Task: estimate the DFT (r2SCAN) result for the 18 Zn atoms in non-crystalline In–Ga–Zn oxide with [In]:[Ga]:[Zn] = 2:1:1 (quenched structure 6, no defects) (remark: not checked against measurements; a learned potential made the glass).
Answer: average initial-state chemical shift in Zn 1s binding energy for the 13 sites that are 4-fold coordinated by oxygen, referenced to the mean over all zinc sites 0.01 eV and average initial-state chemical shift in Zn 1s binding energy for the 4 sites that are 5-fold coordinated by oxygen, referenced to the mean over all zinc sites -0.16 eV

Q: What does DFT (r2SCAN) give for the 24 Zn atoms in a-InGaZnO4 at a low density of 5.24 g/cm³ (quenched structure 2, no defects) (remark: not checked against measurements; a learned potential made the glass)?
A: The average initial-state chemical shift in Zn 1s binding energy for the 17 sites that are 4-fold coordinated by oxygen, referenced to the mean over all zinc sites is 0.07 eV and the average initial-state chemical shift in Zn 1s binding energy for the 7 sites that are 5-fold coordinated by oxygen, referenced to the mean over all zinc sites is -0.18 eV.